First-principles data

When Ni2Ga3 (P-3m1) is calculated with GGA-PBEsol, the ρel-ph (T = 300 K, lowest-resistivity direction) is 6.51 μΩ cm, the ratio of the resistivity along the least conductive direction to that along the most conductive is 1.47, the electron-phonon resistivity at 77 K in the Ziman approximation is 1.01 μΩ cm, the phonon-limited temperature coefficient of resistivity α (300 K) is 0.37 % per K, the Drude scattering time τ at 300 K is 22.3 fs and the unscreened plasma energy ħω_p calculated with the PBEsol functional is 5.49 eV.
We ran r²SCAN on Ba2NbO2F5 (Cc) and found that its computed band-gap energy is 4.27 eV.
When PdSiSe (Pca2₁) is calculated with r2SCAN+rVV10 (remark: without LO-TO splitting), the maximum zone-center phonon frequency (no LO-TO splitting) is 388 1/cm.
We ran r²SCAN on Be₄BN (I4₁/amd) and found that its ρ is 2.36 g/cm3 and its crystal binding energy relative to isolated atoms is 4.70 eV atom⁻¹.
When low-temperature covellite (CuS) is calculated with r2SCAN+rVV10, the lowest plasma energy Ep over electric-field directions is 1.40 eV, the planar-surface αs is 60 %, the −Re(ε)/Im(ε) at a wavelength of 633 nm is 0.00 and the reflectance R at λ = 633 nm is 13 %.
When Tl2BaIn2I6 (I4/mmm) is calculated with r2SCAN+rVV10, the computed min. direct gap is 2.39 eV.
We ran HSE on BaGaSbO (P6₃mc) and found that its computed band-gap energy is 1.61 eV.
We ran r²SCAN on Li₂Cd₃SnSb₄ (P4/mmm) and found that its volume per atom is 24.5 Å3/atom.
We ran r²SCAN on Cu₃VTe₃Se (R3m) and found that its volume per atom is 24.7 Å3/atom.
We ran r²SCAN on MnRhZn₂ (Fm-3m) and found that its volume per atom is 13.6 Å3/atom.
When RbZn₄P₃ (P4/mmm) is calculated with r²SCAN, the average electron effective mass is 0.25 m_0.
We ran r²SCAN on NeIr₄P₁₂ (Im-3) and found that its bulk modulus K is 183 GPa.
When Y₃C₃SBr (C2/m) is calculated with r2SCAN+rVV10, the magnetic moment per atom is 0.00 μ_B/atom.
We ran HSE on BiPaO₄ (R-3m) and found that its computed band-gap energy is 4.27 eV.
We ran anisotropic Eliashberg theory in PBEsol on Li₄CuBeGe₂ (P-6m2) and found that its superconducting transition temperature from anisotropic Eliashberg theory is 1.1 K.
When KBiO₂ (C2/c) is calculated with rev-vdW-DF2, the formation energy from the elements is -1.50 eV atom⁻¹.
When Ba₂ZnWO₆ (Fm-3m) is calculated with HSE, the static εr is 36.5. Measurements on Ba2ZnWO6 (Fm-3m) find a static permittivity of 28.1 (ceramic, at 8 GHz, sintered at 1340 C).
We ran r²SCAN on SrMg₂Pd₂ (I4/mmm) and found that its r2SCAN resistivity of a square wire of width 8 nm at 300 K is 17.6 μΩ cm.
When PdGa₂ (Fm-3m) is calculated with r²SCAN, the planar-surface αs is 22 %, the −Re(ε)/Im(ε) at a wavelength of 800 nm is 2.90, the reflectance R at λ = 800 nm is 89 % and the daylight transmittance at a film thickness of 10 nm is 41 %.
We ran r²SCAN on Mg3N2 (P-3m1) and found that its volume per atom is 11.5 Å3/atom.
When MgCu₂Al (P3m1) is calculated with r²SCAN, the planar-surface αs is 30 %, the −Re(ε)/Im(ε) at a wavelength of 250 nm is 0.91, the reflectance R at λ = 250 nm is 57 %, the daylight transmittance at a film thickness of 10 nm is 15 %, the reflectance contrast between polarisations at 250 nm is 6 points and the principal plasma energy ratio ħω_p,mid/ħω_p,max is 0.74.
We ran r²SCAN on RhBO₃ (R-3c) and found that its static εr is 8.5.
When zinc-blende ZnTe is calculated with G0W0@r2SCAN (with r2SCAN's spin-orbit coupling added), the computed Eg,dir − Eg (G0W0+SOC) is 0.00 eV.
When marcasite-type RuP₂ is calculated with PBEsol, fully quasi-harmonic, the PBEsol orientation-averaged coefficient of linear thermal expansion α at 300 K in the full quasiharmonic approximation is 4.9 ppm/°C.